Simulation summary

the W2N (fcc metal with ordered N in half of its octahedral holes)(001) / fcc Rh(111) junction (listed from the bottom up, matched at 5:15 surface cells, strained by up to 1.5%, each crystal's close-packed rows turned from the last one's by 4°) was studied in DFT-r2SCAN (remark: an idealized interface), where its net Bader charge per unit area of the lower W2N equals 3.6 e/nm² and its σ_Bader(Rh, top) equals -3.6 e/nm².